DFT results

compound	symmetry	theory	result
NaLiSeO<sub>4</sub>	#82	r²SCAN	size of the Li NMR quadrupolar coupling C<sub>Q</sub> 0.064 MHz; frequency of the uppermost Li NQR line 0.032 MHz; electric field gradient (EFG) V<sub>zz</sub> at selenium nuclei -0.71 ×10²¹ V/m²; quadrupole asymmetry parameter for selenium 0.00; electric field gradient (EFG) V<sub>zz</sub> at oxygen nuclei 17.0 ×10²¹ V/m²; quadrupole asymmetry parameter for oxygen 0.05
BaInSb	#62	r2SCAN+rVV10	size of the In NMR quadrupolar coupling C<sub>Q</sub> 185 MHz; frequency of the uppermost In NQR line 30.5 MHz; electric field gradient (EFG) V<sub>zz</sub> at antimony nuclei 28.1 ×10²¹ V/m²; quadrupole asymmetry parameter for antimony 0.42; size of the Sb NMR quadrupolar coupling C<sub>Q</sub> 370 MHz; frequency of the uppermost Sb NQR line 107 MHz
Sr<sub>3</sub>CoRu<sub>2</sub>O<sub>9</sub>	#164	r2SCAN+U	size of the Ru NMR quadrupolar coupling C<sub>Q</sub> 8.83 MHz; frequency of the uppermost Ru NQR line 2.63 MHz
CsRbCd2F6	P4/mmm	r²SCAN	size of the Rb NMR quadrupolar coupling C<sub>Q</sub> 0.369 MHz; frequency of the uppermost Rb NQR line 0.184 MHz; electric field gradient (EFG) V<sub>zz</sub> at cadmium nuclei -0.061 ×10²¹ V/m²; quadrupole asymmetry parameter for cadmium 0.00
La<sub>2</sub>Ni<sub>2</sub>Al	#15	r²SCAN	size of the Ni NMR quadrupolar coupling C<sub>Q</sub> 27.2 MHz; frequency of the uppermost Ni NQR line 13.6 MHz; electric field gradient (EFG) V<sub>zz</sub> at aluminum nuclei -0.77 ×10²¹ V/m²; quadrupole asymmetry parameter for aluminum 0.32; size of the Al NMR quadrupolar coupling C<sub>Q</sub> 2.71 MHz; frequency of the uppermost Al NQR line 0.798 MHz
BaGa2TiO6	C2/c	r²SCAN	size of the Ga NMR quadrupolar coupling C<sub>Q</sub> 33.3 MHz; frequency of the uppermost Ga NQR line 18.8 MHz; electric field gradient (EFG) V<sub>zz</sub> at titanium nuclei 1.70 ×10²¹ V/m²; quadrupole asymmetry parameter for titanium 0.93; size of the Ti NMR quadrupolar coupling C<sub>Q</sub> 10.1 MHz; frequency of the uppermost Ti NQR line 1.97 MHz
MgInRhO<sub>4</sub>	#91	r²SCAN	size of the In NMR quadrupolar coupling C<sub>Q</sub> 59.7 MHz; frequency of the uppermost In NQR line 9.81 MHz; electric field gradient (EFG) V<sub>zz</sub> at rhodium nuclei -0.73 ×10²¹ V/m²; quadrupole asymmetry parameter for rhodium 0.52
Mg<sub>4</sub>Ni<sub>2</sub>GaAl	#187	r²SCAN	size of the Al NMR quadrupolar coupling C<sub>Q</sub> 15.6 MHz; frequency of the uppermost Al NQR line 4.69 MHz
La<sub>2</sub>CuFeO<sub>6</sub>	#14	r2SCAN+U	size of the Cu NMR quadrupolar coupling C<sub>Q</sub> 2.20 MHz; frequency of the uppermost Cu NQR line 1.13 MHz; electric field gradient (EFG) V<sub>zz</sub> at iron nuclei -0.37 ×10²¹ V/m²; quadrupole asymmetry parameter for iron 0.44
C<sub>23</sub>H<sub>13</sub>Cl<sub>2</sub>NO	#2	r2SCAN+rVV10	size of the N NMR quadrupolar coupling C<sub>Q</sub> 3.83 MHz; frequency of the uppermost N NQR line 2.91 MHz
LaRhZnGe<sub>2</sub>	#119	r²SCAN	size of the Ge NMR quadrupolar coupling C<sub>Q</sub> 34.4 MHz; frequency of the uppermost Ge NQR line 5.57 MHz
CaBi<sub>2</sub>Ta<sub>2</sub>O<sub>9</sub>	#12	r²SCAN	size of the Bi NMR quadrupolar coupling C<sub>Q</sub> 522 MHz; frequency of the uppermost Bi NQR line 87.0 MHz; electric field gradient (EFG) V<sub>zz</sub> at tantalum nuclei -11.1 ×10²¹ V/m²; quadrupole asymmetry parameter for tantalum 0.35; size of the Ta NMR quadrupolar coupling C<sub>Q</sub> 852 MHz; frequency of the uppermost Ta NQR line 180 MHz
C<sub>10</sub>H<sub>8</sub>MnN<sub>6</sub>O<sub>4</sub>S<sub>2</sub>	#2	r2SCAN+rVV10	size of the S NMR quadrupolar coupling C<sub>Q</sub> 33.1 MHz; frequency of the uppermost S NQR line 16.5 MHz
Sc<sub>8</sub>ZnGa<sub>2</sub>	#12	r²SCAN	size of the Ga NMR quadrupolar coupling C<sub>Q</sub> 13.3 MHz; frequency of the uppermost Ga NQR line 7.44 MHz
MgNi<sub>7</sub>As<sub>2</sub>	#139	r²SCAN	size of the As NMR quadrupolar coupling C<sub>Q</sub> 9.69 MHz; frequency of the uppermost As NQR line 4.84 MHz
BaPd<sub>2</sub>InGe	#129	r²SCAN	size of the In NMR quadrupolar coupling C<sub>Q</sub> 84.7 MHz; frequency of the uppermost In NQR line 14.1 MHz; electric field gradient (EFG) V<sub>zz</sub> at germanium nuclei -1.30 ×10²¹ V/m²; quadrupole asymmetry parameter for germanium 0.00; size of the Ge NMR quadrupolar coupling C<sub>Q</sub> 6.18 MHz; frequency of the uppermost Ge NQR line 1.03 MHz
DyCo2Ge2	I4/mmm	r²SCAN	size of the Ge NMR quadrupolar coupling C<sub>Q</sub> 37.4 MHz; frequency of the uppermost Ge NQR line 6.23 MHz
MgHf<sub>3</sub>Zr<sub>4</sub>N<sub>8</sub>	#166	r²SCAN	size of the Hf NMR quadrupolar coupling C<sub>Q</sub> 191 MHz; frequency of the uppermost Hf NQR line 37.1 MHz
C<sub>10</sub>H<sub>10</sub>CdCl<sub>2</sub>N<sub>2</sub>S<sub>2</sub>	#43	r2SCAN+rVV10	size of the Cl NMR quadrupolar coupling C<sub>Q</sub> 18.4 MHz; frequency of the uppermost Cl NQR line 9.45 MHz
KOsOF<sub>4</sub>	#12	r²SCAN	size of the O NMR quadrupolar coupling C<sub>Q</sub> 3.87 MHz; frequency of the uppermost O NQR line 1.16 MHz
HfTiNbPd	P4mm	r²SCAN	size of the Ti NMR quadrupolar coupling C<sub>Q</sub> 9.83 MHz; frequency of the uppermost Ti NQR line 2.11 MHz; electric field gradient (EFG) V<sub>zz</sub> at niobium nuclei 9.19 ×10²¹ V/m²; quadrupole asymmetry parameter for niobium 0.00; size of the Nb NMR quadrupolar coupling C<sub>Q</sub> 71.1 MHz; frequency of the uppermost Nb NQR line 11.9 MHz
PaOBrCl	R3m	r2SCAN+rVV10	size of the Br NMR quadrupolar coupling C<sub>Q</sub> 48.0 MHz; frequency of the uppermost Br NQR line 24.0 MHz; electric field gradient (EFG) V<sub>zz</sub> at chlorine nuclei 1.67 ×10²¹ V/m²; quadrupole asymmetry parameter for chlorine 0.00; size of the Cl NMR quadrupolar coupling C<sub>Q</sub> 3.30 MHz; frequency of the uppermost Cl NQR line 1.65 MHz
K6OS2	P21/c	r2SCAN+rVV10	size of the S NMR quadrupolar coupling C<sub>Q</sub> 3.84 MHz; frequency of the uppermost S NQR line 2.16 MHz
La<sub>2</sub>Ir<sub>4</sub>Ge<sub>3</sub>As	#115	r²SCAN	size of the As NMR quadrupolar coupling C<sub>Q</sub> 45.7 MHz; frequency of the uppermost As NQR line 22.9 MHz